Computed values

| crystal | space group | case | method | remark | result |
|---|---|---|---|---|---|
| lead disulfide | Pa-3, #205 | (001)-oriented surface, film 10.3 angstroms in thickness | r²SCAN+SOC | doubtful: it includes the strain energy of another functional's geometry | surface energy per unit area 0.19 J/m2 |
| Nb3Ru4Al | P4/mmm, #123 | neutral Al-on-Nb antisite (14-fold site), supercell of 32 atoms | r²SCAN | - | density of states within about 0.4 eV of the Fermi energy 0.701 states/eV per atom |